Computed values

We ran PET-OMAD-S (machine-learned potential) on neutral antisite Zn on the Pt sublattice (site 2 of 5) in Pt12AgZn3 (space group No. 123) (32-atom cell, from the pure elements) and found that its defect formation energy is -0.68 eV. We ran PBEsol on FeMn3Co2Pt4 (space group No. 38) (remark: not the ground state) and found that its magnetic moment is 1.68 μB per atom. When Fe replacing Ni in Pd6NiCu (space group No. 123) (1 in 4) is calculated with PET-OMat-S (machine-learned potential), the substitution energy is -0.58 eV. When a neutral Sb vacancy in FePd5Sb (space group No. 123) (28-atom cell, from the pure elements) is calculated with TM (remark: doubtful: it includes the strain energy of another functional's geometry), the defect formation energy is 3.63 eV. Measurements on Ba2SiO4 (Pnma) find a formation enthalpy of -2284.9 kJ/mol (298 K). We ran r2SCAN+D4 on orthorhombic barium orthosilicate (space group No. 62) (remark: doubtful: it includes the strain energy of another functional's geometry) and found that its formation energy is -3.35 eV per atom. We ran vdW-DF-cx on Zr substituting for Ta (14-fold site) in Ta2Se (space group P4/nmm) (1 in 16) (remark: doubtful: it includes the strain energy of another functional's geometry) and found that its substitution energy is 0.07 eV. When Ni replacing Rh (next to 6 Al and 3 U) in URhAl (space group No. 189) (1 in 9) is calculated with HSE06, the DOS within ~0.4 eV of E_F is 0.477 states/eV per atom, the near-E_F spin polarization is 4.87 %, the total spin moment per cell is 20.39 μ_B and the maximum local spin moment is 1.984 μ_B. When HfNbSeSTe2 (space group No. 1) is calculated with vdW-DF3-opt1 (remark: doubtful: it includes the strain energy of another functional's geometry), the formation energy is -0.92 eV per atom. We ran LDA on Sn6S2SeTe3 (space group No. 12) (remark: doubtful: it includes the strain energy of another functional's geometry) and found that its formation energy is -0.37 eV per atom. We ran revTPSS on Mg2LaPt2 (space group No. 69) and found that its DOS within ~0.4 eV of E_F is 0.487 states/eV per atom. We ran r2SCAN on CaAgZn4 (space group No. 216) and found that its unit-cell parameter a is 7.420 Å. When Nb3Pd2 (space group No. 139) is calculated with r2SCAN, the DOS within ~0.2 eV of E_F is 0.764 states/eV per atom.